cesium lead bromide (No. 167), (0001) biaxial strain, ε = -3% by DFT (r2SCAN) (remark: without LO-TO splitting) -> ω_max(Γ) 166 cm⁻¹
VAu2 (No. 63) by DFT-PBEsol -> density of states N(E) averaged over approximately E_F ± 0.4 eV 0.945 states/eV per atom, largest atomic spin magnetic moment 1.876 Bohr magnetons